Computed values

MACE-MPA-0 (machine-learned potential) run on ordered MnRu₂Al₁.₅In₁.₅ (#139), in the unit cell of Mn₂Fe₄Al₃In₃ (remark: doubtful: it relaxed to a cell whose proportions differ from the given one's by over 8%; without LO-TO splitting) finished: ω_max(Γ) = 295 1/cm
HSE06 run on Mg₂TiO₄ (magnesium titanium oxide) (#164) finished: ΔHf = -2.91 eV per atom; vs lab value: Mg2TiO4 (Fd-3m): formation enthalpy = -2163.3 kJ/mol (298 K)